compound  space group  system  theory  work function [eV]
SrAl2H2  P-3m1  (11-20) surface, 6.8 Å film  vdW-DF2  3.93
Zr₄CN₃ (110) surface  P4/mmm  4.6 Å film  r2SCAN+D3(BJ)  2.55
RbCuCl3  I4/mcm  (100) surface, 3.5 Å film  BEEF-vdW  6.26
Nb₃CN₂ (101̄0) surface  P6̄2m  13.3 Å film  r²SCAN  4.01
Ag5BiTe6  C2/m  (010) surface, 12.4 Å film  GGA-PBEsol  4.78
CuNb₂ (101) surface  I4/mcm  7.6 Å film  r²SCAN  4.13
Sn₆CuAu₅ (101̄0) surface  P3̄1m  12.9 Å film  GGA-PBEsol  4.46
Ag₄Mg₂Sr  -  (100) film, about 11 Å thick (on the ordered crystal's own axes), with Au for the outermost Ag  vdW-DF2  4.58